First-principles data

1. SrZrP2O8 (P-3m1): DD-RSH-CAM theoretical band gap 7.71 eV